Calculated properties

When P on N's site in beta-Si3N4 [P63/m] (charge +1, spin 1/2, on the N site with 3 Si at a mean 1.73 Å, about C3h symmetry, nucleus: N with 3 Si at 1.76 Å, 2.78 Å from the atom with the most spin, mean of 2 alike) is calculated with r²SCAN on HSE06 geometries (remark: this charge is never the stable one), the CQ(¹⁴N) is -1.65 MHz and the spin density integrated over the atom's Voronoi cell is 0.119 electrons.